{"compound": "PbTlTi₂Hf₄B₁₀", "space_group": "P3m1", "method": "r2SCAN", "mass per unit volume [g/cm³]": 10.42, "energy above the convex hull of competing phases [meV per atom]": 55, "cohesive energy per atom [eV/atom]": 6.52, "D(E_F) [per eV per atom]": 0.18}
{"compound": "GeAs", "space_group": "P-3m1", "method": "r2SCAN", "bulk modulus B_0 [GPa]": 51}
{"compound": "Ru₂CsSi₂", "space_group": "I4/mmm", "method": "r2SCAN", "formation energy per atom [eV/atom]": -0.26}
{"compound": "CuCo₄Ti₃", "space_group": "R-3m", "method": "r2SCAN", "mean energy for a set of vacant lattice sites [eV]": 1.34}
{"compound": "MgTiMoO6", "space_group": "P3", "method": "r2SCAN", "average volume per atom [Å^3/atom]": 11.0}
{"compound": "Sr₁₀Sb₂Te₇", "space_group": "R-3m", "method": "HSE06", "theoretical E_g (direct) [eV]": 1.98}
{"compound": "rhombohedral perovskite CuLaO₃", "system": "neutral point defect V_O", "method": "r2SCAN", "M_tot(with vacancy) − M_tot(pristine) [Bohr magnetons]": 0.00}
{"compound": "K₂SeS₄", "space_group": "C2/m", "method": "HSE06+D3", "net magnetic moment μ [Bohr magnetons per atom]": 0.00}